(100)-oriented polar orthorhombic HfO2 surface (space group Pca21), 10.4-Å-thick slab | PW91 | theoretical band gap E_g: 4.18 eV [experimental value: HfO2 (phase not stated): band gap 5.6 eV (approximate, gate dielectric)]
TiAu, (110) film, about 7 Å thick | r2SCAN meta-GGA | theoretical band gap E_g: 0.00 eV
cubic In4Sb3As (space group P-43m) | mBJ (remark: doubtful: so small a gap may close between the k-points) | theoretical band gap E_g: 0.03 eV
rhombohedral ZrTiCS (space group R3m) | RPBE | theoretical band gap E_g: 0.00 eV
(001)-oriented monoclinic HfZrO4 surface (space group P21), 15.6-Å-thick slab | PBE0@PBE | theoretical band gap E_g: 5.17 eV
CdMg2O3 (space group R3) | HSE06@PBE | theoretical band gap E_g: 3.05 eV
ZnS (space group P42/mnm), (001) surface, 3.8 Å film | HSE06@PBE | theoretical band gap E_g: 4.37 eV [experimental value: bulk ZnS (phase not stated): band gap 3.7 eV (0 K)]
monoclinic HfSSe (space group C2/m), 2D slab, thickness 1 layer | DFT (PBEsol) | theoretical band gap E_g: 0.61 eV
YSc2Al2N5 (space group Immm) | TPSS | theoretical band gap E_g: 0.65 eV
(11-20)-oriented trigonal CaBe2As2 surface (space group P-3m1), 7.6-Å-thick slab | HSE06 hybrid DFT | theoretical band gap E_g: 1.95 eV
(110)-oriented zinc blende SiC surface, H-terminated 10.8 Å slab | HSE06@PBE | theoretical band gap E_g: 2.75 eV [experimental value: bulk SiC (3C, F-43m): band gap 2.36 eV (approximate)]
VAlO3 (space group R-3), (0001) surface, 4.5 Å film | DFT (PBE) | theoretical band gap E_g: 0.00 eV
monoclinic Ge2HfSi3N8 (space group Pm) | DFT (PBE) | theoretical band gap E_g: 2.71 eV
trigonal CdAs2O6 (space group P-31m) | HSE06@PBE | theoretical band gap E_g: 3.89 eV
monoclinic In2GaAlAsP3 (space group Cm) | HSE06@PBE | theoretical band gap E_g: 1.82 eV
trigonal Sr2H3I (space group P-3m1) | HSE06 hybrid DFT | theoretical band gap E_g: 2.98 eV